Computed values

intermetallic TiTaRuCo (#47) was studied in DFT (LDA), where its density of states within about 0.2 eV of the Fermi energy equals 1.045 states/eV per atom, its ⟨v_F⟩ equals 3.038 10⁵ m/s, its spin polarisation of the electronic states near the Fermi level equals 2.77 % and its maximum atom-resolved spin moment equals 0.872 Bohr magnetons.
Within hybrid DFT (HSE06), HfGeO4 (#113) is found to have a theoretical lowest direct band-gap energy E_dir of 4.057 eV.
Mn2PBr (#166) was studied in SevenNet-0 (machine-learned potential) (remark: not the ground state; without LO-TO splitting), where its highest optical phonon frequency at Γ equals 300 cm^-1.
CSi13 (#146) was studied in DFT (r2SCAN), where its V/N equals 18.4 A^3/atom.
intermetallic TiAg (#221) was studied in DFT-PBE, where its net magnetization equals 0.53 Bohr magnetons per atom.
intermetallic Ti2TaRu3 (#65) was studied in PET-OMAD-S (machine-learned potential), where its formation energy from the elements equals -0.61 eV atom⁻¹.
A sheet of NbS2 was studied in DFT (LDA), where its density of states within about 0.2 eV of the Fermi energy equals 0.831 states/eV per atom and its average in-plane Young's modulus of the sheet equals 95.18 N/m.
tetragonal BiOCl (-2% axial strain in the [001] direction) was studied in PBE+D3(BJ), where its static k value equals 40.2.